{"compound": "HfF4(100) with a single HfF4 unit added", "system": "added Hf atom (originally bonded to 6 F) carrying 1 NMe2 (the surface has 1 F fewer), 1.52 nm² supercell", "method": "r2SCAN+rVV10", "atomic charge of Hf from Bader analysis [e]": 2.74, "net Bader charge of all ligands [e]": -0.43, "displacement of the Hf atom toward the vacuum [Å]": 0.04, "shortest Hf–surface bond length [Å]": 2.08, "no. of Hf-surface bonds left": 4}
{"compound": "clean amorphous Al2O3", "system": "F atom (in F5W; bonded to W; one of 3 alike) of reacted WF6 (split into F5W (on Al and O) and F (on Al)), adsorbate coverage of 0.90 per nm²", "method": "HSE06 ΔSCF on r2SCAN+rVV10 geometries", "remark": "not checked against measurements; one small patch, and a learned potential made the glass; other products may be lower; less sure, as electrons probably drifted into a level that the hole pulls down", "E_B(F 1s) − E_B(F 1s, F bonded to W in WF6 gas) [eV]": -1.40}
{"compound": "Si(110) slab with H atoms on the remaining surface sites", "system": "band of the rock of SiH2 bonded to C and Ge (mixed with the rock of CH3 bonded to Si; one mode per cell) at the reacting site after the step SiH3CH3(g) → SiH2CH3* + H* (at two bonded surface atoms (bare Ge and bare Ge)), 1.3 nm² surface cell", "method": "PBEsol", "remark": "the product may have lower forms", "harmonic vibrational wavenumber ν̃ [cm⁻¹]": 426}
{"compound": "tetragonal (P42/nmc) Hf0.5Zr0.5O2 with Tb on 18.8% of the cation sites and compensating vacancies on 4.69% of the O sites", "system": "stress-free, one quasi-random Hf13Zr13Tb6O61 cell", "method": "LDA", "remark": "not checked against measurements; the tetragonal cell is distorted, and is tetragonal only on average; nearer to cubic than to tetragonal", "smallest pseudocubic lattice constant [Å]": 5.082, "b_pc (a_pc ≤ b_pc ≤ c_pc) [Å]": 5.089, "longest pseudocubic lattice parameter [Å]": 5.090}
{"compound": "elemental tantalum", "space_group": "Im-3m", "system": "interstitial carbon atom at a ⟨100⟩-type edge dislocation, Burgers vector b = ⟨100⟩, ξ = ⟨011⟩, glide on (011), linear defect density of 1 per 9.3 Å", "method": "r2SCAN on PBEsol geometries", "remark": "this method missed its lab check", "defect–dislocation interaction energy, with attraction counted as positive [eV]": 0.94}
{"compound": "indium zinc oxide (amorphous, 1 In per 3 Zn)", "system": "O atom (bonded to 1 In and 3 Zn; 3.18 Å from the defect) at interstitial H (charge -1; as H on metal; nearest metals Zn at 1.7 Å, In at 1.9 Å, Zn at 2.2 Å, In at 2.5 Å and Zn at 2.9 Å)", "method": "r2SCAN", "remark": "such values missed their lab check; a learned potential made the glass; usually not the lowest form at this charge", "C_Q(¹⁷O) [MHz]": 3.30, "quadrupolar asymmetry parameter η_Q": 0.47}
{"compound": "polar Pca2₁ ZrO2 with cation-site V and anion-site N fractions of 6.25% and 3.12% respectively", "system": "mechanically free, single Zr30V2O62N2 SQS, monodomain, long axis as 1, polarization as 3, sign of P taken from the fluorite reference", "method": "r2SCAN+rVV10", "remark": "functionals disagree widely", "e33 (clamped-ion) [C/m²]": 0.67, "internal-relaxation part of the piezoelectric stress coefficient e33 [C/m²]": -2.43}
{"compound": "MoOCl4* → MoCl4* + O* step on Si-terminated Mo3Si(110) at a N(CH3)2 precoverage of 3.0 nm⁻²", "system": "supercell area of 1.35 nm²", "method": "RPBE//rev-vdW-DF2", "remark": "the barrier may be too high, as the path starts above the reactants' lowest state; the saddle has no imaginary mode on a rigid slab; the layer rearranges into a higher form than its reference, and a lower one may exist", "activation barrier relative to the adsorbed reactant [eV]": 0.68, "E_TS relative to the gas-phase reactant [eV]": -0.14, "ΔE_TS relative to the clean surface (gas-phase reference for both) [eV]": 1.05}
{"compound": "parallel bilayer of CdI2-type ZnCl2 on GaS in AbbA BcA stacking", "system": "site letters run upward, cations lowercase and anions uppercase, layers constrained to equal in-plane lattice constants", "method": "LDA", "remark": "not checked against measurements", "energy of the valence band top measured from the vacuum level above [eV]": -6.337, "E_CBM − E_vac (top side) [eV]": -3.900}
{"compound": "SiCl4 adsorbed on Co/Si-terminated CoSi(100) precovered with 1.9 (Cp) per nm²", "system": "1.56 nm² cell", "method": "rev-vdW-DF2", "shortest Cl-Co distance (adsorbate Cl, surface Co) [Å]": 2.44, "d_max(Cl-Si) within the adsorbate [Å]": 2.08}
{"compound": "aqueous Ge(SiH3)(OH)2-SiH3 + HF reaction (Ge–Si cleavage, SiGe cluster model)", "system": "associative pathway, 6 additional explicit waters, etchant concentration 1 mol/L", "method": "LC-ωPBE-D3(BJ)/SMD//B3LYP-D4", "remark": "this method missed its lab check", "ΔG_PC relative to isolated reactants (T = 25 °C) [kJ/mol]": -3.5}
{"compound": "gaseous dicobalt octacarbonyl (Co2(CO)8)", "system": "C atom (bonded to O and Co; one of 6 alike), free molecule", "method": "RPBE ΔSCF on r2SCAN+rVV10 geometries", "C 1s XPS binding energy on the vacuum scale with single-line experimental calibration [eV]": 293.48, "C 1s CLS relative to C coordinated to 4 H in an isolated CH4 molecule [eV]": 2.64}
{"compound": "HfSSe-on-GaSe bilayer, AbbA AcB stacked, with the HfSSe layer ordered S-Hf-Se upward", "system": "site letters run upward, cations lowercase and anions uppercase, layers constrained to equal in-plane lattice constants", "method": "optB86b-vdW", "remark": "not checked against measurements", "electrostatic potential jump from the vacuum below to the vacuum above [mV]": -131.1}
{"compound": "β-Ga2O3", "space_group": "C2/m", "system": "Be on Ga's site next to C on O's site, charge 0, spin 1/2, on the Ga site with 4 O at a mean 1.84 Å and the O site with 3 Ga at a mean 1.87 Å, about C1 symmetry, nucleus: Ga with 3 O at 1.83 to 1.89 Å and 1 C at 1.96 Å, 1.96 Å from the atom with the most spin", "method": "PBEsol on HSE06 geometries", "remark": "this charge is never the stable one", "C_Q(⁶⁹Ga) [MHz]": -37.8, "spin density integrated over the atom's Voronoi cell [electrons]": 0.019}
{"compound": "perfect crystal of hcp Ru", "system": "minimal cell that admits no slip, under tension along the (11-22) plane normal at 0 K, no transverse strain or shear, positive stress means tension", "method": "r2SCAN", "tensile stress at 18% strain [GPa]": 48.2, "tensile stress at 19.5% strain [GPa]": 48.4, "tensile stress at 20.25% strain [GPa]": 48.3, "tensile stress at 21% strain [GPa]": 48.1, "tensile stress at 24% strain [GPa]": 46.9, "tensile stress at 27% strain [GPa]": 45.2}
{"compound": "gallium monoarsenide", "system": "complex formed by a Ga antisite on the As site and S substituting for As, charge -1, atom: S with 4 Ga at 2.42 to 2.59 Å, part of the defect", "method": "r2SCAN ΔSCF", "remark": "such values missed their lab check, which had only other elements; one k-point can split like atoms by about 0.3 eV", "S 2p core-level shift with respect to S_As in the +1 charge state [eV]": -0.58, "S 2p BE shift due to initial-state effects, relative to the S-on-As defect at q = +1 [eV]": -0.58, "final-state relaxation contribution to the S 2p BE shift (reference: S on the As sublattice at charge +1) [eV]": 0.00}